Calculated properties

Li$_3$BiSe$_4$ [No. 139]; MS2; calculated electronic band gap: 0.00 eV
Y$_2$CoNi$_3$Si$_4$ [No. 115]; PET-OMat-S (machine-learned potential); atomic volume: 14.8 A^3/atom